crystal  case  functional  remark  quadrupole coupling C_Q of ⁶⁷Zn [MHz]
amorphous In-Zn oxide (In:Zn = 1:3)  Zn atom (bonded to 4 O at 1.98 to 2.11 Å), defect-free, quenched sample 1  HSE06 on r²SCAN geometries  such values missed their lab check; a learned potential made the glass  -21.5
a-InGaZnO4  Zn atom (bonded to 3 O and 1 H; to 4 O without the defect; 1.88 Å from the defect) at an O vacancy holding one H (charge +1; as H on metal; the missing O was bonded to 1 In and 3 Zn; nearest metals Zn at 1.9 Å, Zn at 2.0 Å, In at 2.0 Å, Zn at 2.8 Å and Zn at 3.3 Å)  LAK on r²SCAN geometries  such values missed their lab check; a learned potential made the glass; includes a lasting rearrangement of the glass  -23.3